Calculated properties

thermal ALD of TiSi2 on Si-terminated C54-TiSi2(111) from TiCpCl3, then SiH3CH3 (doses: 10 Pa for 2 s then 100 Pa for 10 s, with 5 s purges) was studied in a mean-field microkinetic model on optB88-vdW//rev-vdW-DF2 (worse than guessing on published processes) (remark: this model missed its lab check; the model has no sink for the precursor's carbon, so any that stays limits growth; saturation is unsure, as dense layers rebuild the surface; no growth of TiSi2, with solid SiC favoured; that may be false, as this functional puts deposition too far uphill; not yet steady), where its net Si growth per cycle (400 °C) equals 0.0068 atoms/nm² and its net Ti growth per cycle (400 °C) equals 0.00 atoms/nm².